Computed values

compound & case & functional & remark & difference in mean electrostatic potential at the atomic sites (upper layer minus lower) [mV] \\
\hline
2L In$_2$S$_3$ (α-In$_2$Se$_3$ type, fourfold sides outward, AbBcA BaCcB) & under -4% biaxial strain, stacking listed bottom to top, anions in uppercase & HSE06 on r²SCAN+rVV10 geometries & not checked against measurements; a layer's own planes slip at some shifts, so it may keep its form only by symmetry & 0.0 \\